Calculated properties

At the HSE06 level, gallium substituting for mercury in Cd2HgS2Se (space group Cmc21, #36) (site fraction 1/6) (remark: doubtful: it includes the strain energy of another functional's geometry) shows a substitution energy E_sub of -0.1 eV.
At the HSE06 level, the (100) surface of CoGaGe (space group P4/nmm) (3.9 Å film) (remark: doubtful) shows a magnetization M of 0.5 μ_B/atom.
According to optPBE-vdW, a (0001)-oriented surface of Sc4IrCo2 (space group R-3m, #166) (14.2-Å-thick slab) has a D(E) averaged from about 0.2 eV below to about 0.2 eV above EF of 0.605 states/eV per atom.
According to MS0, silicon substituting for cadmium in chalcopyrite CdGeP2 (site fraction 1/10) (remark: doubtful: it includes the strain energy of another functional's geometry) has a substitution energy E_sub of 2.2 eV.